Task: estimate the PBE+D3(BJ)+SOC result for Sr3In in Fm-3m.
Answer: density of states N(E) averaged over approximately E_F ± 0.4 eV 0.771 states/eV per atom

Q: What does PBE give for a neutral C interstitial in WRuIr2O8 (tungsten ruthenium iridium oxide) in Cmmm (24-atom cell)?
A: The density of states N(E) averaged over approximately E_F ± 0.4 eV is 0.313 states/eV per atom.

Task: estimate the r2SCAN+rVV10 result for fcc Pt (remark: doubtful: the average over energy may be far from the value at the Fermi level itself, and can even change the other way).
Answer: density of states N(E) averaged over approximately E_F ± 0.4 eV 1.437 states/eV per atom

Q: What does LDA give for a neutral In monovacancy (site 2 of 2) in In2Ga2As3Sb in R3m (32-atom cell)?
A: The density of states N(E) averaged over approximately E_F ± 0.4 eV is 0.277 states/eV per atom.

Task: estimate the LDA result for Pd3Pt2NiSi2Ge in Pm.
Answer: density of states N(E) averaged over approximately E_F ± 0.4 eV 0.255 states/eV per atom

Q: What does PBE give for a Mo dopant on a Ta site in C15 TaCo2 (12.5% Mo)?
A: The density of states N(E) averaged over approximately E_F ± 0.4 eV is 1.492 states/eV per atom, the spin polarization P close to the Fermi level is -11.26 % and the largest local magnetic moment (spin contribution) is 0.367 μB.

Task: estimate the r2SCAN result for a neutral Pt monovacancy (site 1 of 3) in PdPtGe (palladium platinum germanide) in P1 (27-atom cell).
Answer: density of states N(E) averaged over approximately E_F ± 0.4 eV 0.231 states/eV per atom

Task: estimate the r2SCAN result for LaPt3Ga2 intermetallic in P6/mmm.
Answer: density of states N(E) averaged over approximately E_F ± 0.4 eV 0.356 states/eV per atom

Task: estimate the PBE result for a 2D form of PTaC2.
Answer: density of states N(E) averaged over approximately E_F ± 0.4 eV 0.304 states/eV per atom

Q: What does r2SCAN give for an As dopant on a Si site (site 1 of 4) in W3MoSi8 (tungsten molybdenum silicide) in P2/m (6.25% As)?
A: The density of states N(E) averaged over approximately E_F ± 0.4 eV is 0.159 states/eV per atom.

Task: estimate the LDA result for Ta4NbWC2N4 in Imm2.
Answer: density of states N(E) averaged over approximately E_F ± 0.4 eV 0.143 states/eV per atom and E_mix (ref. Ta2NbCN2 and Ta2WCN2, both Amm2) -16.59 meV atom⁻¹

Q: What does GFN1-xTB (tight binding) give for Si8Ge7C in Pm?
A: The density of states N(E) averaged over approximately E_F ± 0.4 eV is 0.165 states/eV per atom and the E_mix (ref. SiGe and SiC, both Pm) is 53.73 meV atom⁻¹.